| Compound | Space group | System | Theory | Remark | Result |
|---|---|---|---|---|---|
| amorphous SiO₂ surface with an OH density of 4.1 nm⁻² | - | reaction CH3O3S* + H2O → MeSO3H + OH* at a full inhibitor layer of methanesulfonic acid (bound by MeSO3H + OH* → CH3SO3* + H2O; 3.4 per nm²), 1.45 nm² periodic slab, gas held at 10 Pa | transition-state theory on ωB97M-V//r2SCAN+rVV10 | r2SCAN+rVV10 missed its lab check on layers' densities and losses; one patch of a glass that a learned potential made; the loss may only thin the layer; the slab has a lower form | log10 of the net turnover frequency in s⁻¹ at 150 °C, neglecting competing reactions -4.6; log10 of the net turnover frequency in s⁻¹ at 250 °C, neglecting competing reactions -3.8; log10 of the net turnover frequency in s⁻¹ at 350 °C, neglecting competing reactions -3.2; log10 of the net turnover frequency in s⁻¹ at 450 °C, neglecting competing reactions -2.7 |
| S-doped GaAs (F-43m, 3.4×10²⁰ cm⁻³, 1.56% of As sites substituted) | - | periodic neutral impurities, r2SCAN lattice of the undoped host, spin-orbit coupling neglected | TASK on r2SCAN geometries | the same calculation in HSE06 missed its lab check | Burstein–Moss shift ΔE_BM (undoped host, rigid bands, same electron concentration) 0.592 eV; rigid-band electron optical effective mass of the undoped host at equal carrier density 0.189 m_e; unscreened free-carrier plasma energy from rigid filling of the undoped host's conduction bands to the same electron concentration 1.58 eV |
| adsorbate-free Cu(111) | - | band of the in-plane vibration of H bonded to three Cu (the higher in wavenumber of 2 such; one mode per cell) at the reacting site after the step aniline → NHPh* + H* (aniline dissociates at a bond to H), supercell cross-section 0.9 nm² | r2SCAN+rVV10 | not checked against measurements; the product may have lower forms | infrared intensity I_⊥ (per cell, field perpendicular to the surface plane) 0.6 km/mol |
| Si-terminated fluorite NiSi2(111) with a flat, clean surface | - | terminated with the top layer 1.55 Å above the next ((Si)) layer, (1×1) surface cell | r²SCAN | - | outermost interlayer spacing change (+ expansion, − contraction) -21.1 % |
| gas-phase conversion of MoO₂I₂ to MoO₂(CH₃O)I via protonolysis by CH₃OH with release of HI | - | - | PBE0-D3(BJ)//ωB97X-D3(BJ) | the same calculation in ωB97M-V missed its lab check on activation energies | enthalpy of activation at 298 K (singlet pathway, from separated reactants) 37.0 kJ/mol |
| reaction Ni(CH3N(CH3)CH2C(CH3)O)(dmap)* → Ni(dmap)* + CH3N(CH3)CH2C(CH3)O* on Ni(111) | - | dmap: 1-dimethylamino-2-propoxide | rev-vdW-DF2 | this method puts whole depositions too far uphill | reaction energy relative to isolated adsorbed species, without coadsorbate interactions -0.09 eV |
| Ti substitutional at the W site of freestanding single-layer 2H-WSe₂ | - | - | HSE | a lower bound, as the guest's own compounds aren't counted; not checked against measurements | E_form (neutral, W-rich, hcp Ti reservoir) -0.68 eV; E_form (neutral, Se-rich, hcp Ti reservoir) -2.62 eV |
| the Lu vacancy on Al/Lu-terminated C15 Al2Lu(110) | - | ideal cut, lowest-energy termination | r²SCAN | not checked against measurements; a lower electronic state may exist; this ideal face wouldn't be stable in equilibrium | Vineyard frequency prefactor, hop along [1̄10] 10 THz; imaginary frequency of the transition state for diffusion along [1̄10] (absolute value) 1.6 THz |
| substitutional O on one Se site with an adjacent Se vacancy on the opposite side of free-standing monolayer 2H-MoSe₂ | - | - | HSE | - | most stable charge state for E_F at midgap 0.00 e; highest stable charge state 0.00 e; stable charge state, min. -1 e |
| gas-phase reaction GeHI3 → GeI3 + H | - | - | CCSD(T)//PBE0-D3(BJ) | - | enthalpy of bond dissociation at 298 K 299.7 kJ/mol |
| ReAl12 | Im-3 | r2SCAN structure | HSE06 + Boltzmann transport with a constant mean free path | the same calculation in r2SCAN missed its lab check | n_H(295 K) from the magnitude of the mean Hall coefficient 0.644 ×10²² cm⁻³; ratio of Hall mobility to mean free path (in nm) at 295 K 3.94 cm²/Vs |
| Ni(CH2CHCH)Cp adsorbed on Ni-terminated δ-Ni2Si(100) (axes b < a < c) | - | - | r2SCAN+rVV10//rev-vdW-DF2 | the same calculation in rev-vdW-DF2 missed its lab check | formation energy relative to Ni(s), CH₄(g) and H₂(g) 7.81 eV |
| ZnF2(110) | - | reaction Zn* + 2 F* + HCOOH(g) → Zn vacancy + ZnF(HCOO)(g) + HF(g) at a top Zn atom (originally bonded to 5 F), 1.65 nm² cell | HSE06-D3(BJ)//r2SCAN+rVV10 | r2SCAN+rVV10 missed its lab check on which materials etch | energy of the overall reaction per atom removed 3.41 eV |
| epitaxial Pd strained to the in-plane lattice of Rh(111) | - | 2-layer film | r2SCAN+rVV10 | the slab's magnetism may be an artefact | work function (WF) 5.35 eV; d_min between first-ML atoms and substrate Rh 2.73 angstrom; average Bader charge of the first-layer atoms 0.00 e; abs(μ_spin) per atom (Hirshfeld, top layer) 0.03 Bohr magnetons; top-layer d-band centroid relative to the Fermi energy -2.01 eV |
| ScNi₄As₂ | P4₂/mnm, no. 136 | r2SCAN-relaxed structure | HSE | - | Fermi velocity averaged over the Fermi surface 4.05 ×10⁵ m/s |
| amorphous TiO₂ surface with an OH density of 4.1 nm⁻² | - | reaction C5H13O2Si* + H2O → C5H14O3Si + H* at a full inhibitor layer of trimethoxy(propyl)silane (bound by Si(nPr)(OMe)3 + H* → SiC5H13O2* + CH4O; 2.0 per nm²), simulation cell cross-section 1.46 nm² | optB88-vdW//r2SCAN+rVV10 | r2SCAN+rVV10 missed its lab check on layers' densities and losses; one patch of a glass that a learned potential made; the reference surface relaxed to a lower form | activation energy from the adsorbed state 1.54 eV; apparent activation energy relative to the separated reactants 0.70 eV; energy of the adsorbed products relative to the separated reactants 0.06 eV; E(separated products) − E(separated reactants) 1.48 eV; gaseous product desorption energy 1.42 eV |